Calculated properties

We ran r2SCAN on Mn solute at the Σ9 (111)/(-1-15)[1-10] asymmetric tilt GB in fcc Cu (area per solute atom of 1.00 nm²) (remark: this method missed its lab check) and found that its E_seg at the most favorable segregation site, relative to a substitutional site in bulk Cu (negative if bound) is -0.26 eV.